Calculated properties

ordered SnTe0.5Se0.5 (P4/mmm, tetragonal) | DFT-PBE (remark: doubtful: the cell and its end members may not have kept one structure) | ΔH_mix relative to SnTe (Fm-3m) and SnSe (Fm-3m): 28.75 meV atom⁻¹
Sn4Te3Se (Pm-3m) | DFT-HSE06 (remark: doubtful: it includes the strain energy of another functional's geometry) | ΔH_mix relative to SnTe (Fm-3m) and SnSe (Fm-3m): 16.15 meV atom⁻¹